First-principles data

Ba3 O1 Sb4 (P21/c, #14) by r2SCAN+rVV10 => b-axis electron effective mass 0.50 mₑ, m_e* at 20° from the (100) plane normal 0.64 mₑ, effective mass m_n* for electrons 20° away from the c axis 1.2 mₑ
Cl4 Cu1 Fe1 (P-42c, #112) by r2SCAN+U+rVV10 => ab-plane effective electron mass 19 mₑ, electron effective mass along [001] 6.2 mₑ
GeSbSe (Pnna) by r2SCAN+rVV10 => b-axis electron effective mass 0.30 mₑ, electron effective mass along [001] 0.31 mₑ, electron mass parallel to the a-axis 0.39 mₑ
Cr2 O8 Pd1 Sr1 (P-3, #147) by DFT-r2SCAN => ab-plane effective electron mass 3.3 mₑ, electron effective mass along [001] 36 mₑ
Co1 Ir1 O6 Sr3 (C2/c, #15) by r2SCAN+U => m_e* at 35° from the (100) plane normal 11 mₑ, effective mass m_n* for electrons 35° away from the c axis 31 mₑ
LiLaCe2N4 (Cmcm) by DFT-r2SCAN => electron mass parallel to the a-axis 1.2 mₑ, b-axis electron effective mass 1.6 mₑ, electron effective mass along [001] 2.1 mₑ
F12 Na1 Sc3 Tl2 (R-3m, #166) by DFT-r2SCAN => ab-plane effective electron mass 2.1 mₑ, electron effective mass along [001] 0.62 mₑ
Ge2 Hg1 Ni1 O6 (C2/c, #15) by r2SCAN+U => electron effective mass at 19° from c* 0.28 mₑ, b-axis electron effective mass 0.37 mₑ, electron effective mass in a direction tilted 19 degrees from the a axis 0.40 mₑ
H8 Mo1 N2 S4 (Pnma, #62) by r2SCAN+rVV10 => b-axis electron effective mass 0.75 mₑ, electron effective mass along [001] 1.6 mₑ, electron mass parallel to the a-axis 1.7 mₑ
TlYCl6 (R-3) by r2SCAN+rVV10 => ab-plane effective electron mass 1.6 mₑ, electron effective mass along [001] 1.3 mₑ
Rb4 Se8 U1 Y3 (R-3m, #166) by r2SCAN+rVV10 => ab-plane effective electron mass 0.44 mₑ, electron effective mass along [001] 0.76 mₑ
Br5 Cs1 In2 Mn1 (I4/mcm, #140) by r2SCAN+U+rVV10 => ab-plane effective electron mass 0.71 mₑ, electron effective mass along [001] 1.9 mₑ